- YPd (Cmcm): HSE06 density of states within about 0.2 eV of the Fermi energy 0.546 states/eV per atom, Fermi-surface average of v_F 5.572 10⁵ m/s, Voigt–Reuss–Hill shear modulus 28.01 GPa, Young's modulus E in the Hill approximation 75.70 GPa, ν_H 0.351, aggregate compressional wave velocity V_P 4.114 km s⁻¹
- RuCo4 (I4/m): PBEsol density of states within about 0.2 eV of the Fermi energy 1.439 states/eV per atom, spin polarization near the Fermi level -13.76 %, largest local spin magnetic moment μ_spin 0.908 μ_B, magnetocrystalline anisotropy energy E_MCA (positive favors an easy axis) 0.022 meV per atom, uniaxial magnetocrystalline anisotropy constant K_u (positive for easy axis) 0.333 MJ/m³, atomic orbital magnetic moment (most magnetic element) 0.039 μ_B
- TiPdNiAl (P-6m2), -2% isotropic strain within the (10-10) plane: r2SCAN (remark: doubtful: the differences between the cells may be largely numerical noise or rounding) density of states within about 0.2 eV of the Fermi energy 0.671 states/eV per atom
- Ca2Pd6Ga (C2/m), +2% uniaxial strain parallel to [100]: rev-vdW-DF2 density of states within about 0.2 eV of the Fermi energy 0.372 states/eV per atom